Computed values

compound  case  theory  remark  result
bixbyite-phase Y2O3(111) after hydroxylation, with 3.1 OH/nm² in bridging positions  Zn atom (in C2H5Zn; bonded to C, and to 2 O of the surface) of the adsorbed product of the step O-H* + ZnEt2 → O-ZnEt* + C2H6, coverage 0.52 per nm²  r²SCAN+rVV10  the product may have lower forms  bond length d(Zn-C) 1.95 Å; closest Zn–O contact distance to the surface 1.91 Å; largest Zn(adsorbate)–O(surface) bond distance 2.18 Å; Δz above the uppermost heavy atom of the adsorbate-free surface 1.0 Å
β-Si3N4(0001) with 6.0 OH and 6.0 NH per nm²  Zn atom (in C2H5Zn; bonded to C, and to O of the surface) of the adsorbed product of the step O-H* + ZnEt2 → O-ZnEt* + C2H6, coverage 0.67 per nm²  r²SCAN+rVV10  the surface is metastable, as it has a lower form; the product may have lower forms  bond length d(Zn-C) 1.90 Å; interatomic distance of the Zn-O bond (adsorbate to substrate) 1.79 Å; Δz above the uppermost heavy atom of the adsorbate-free surface 1.2 Å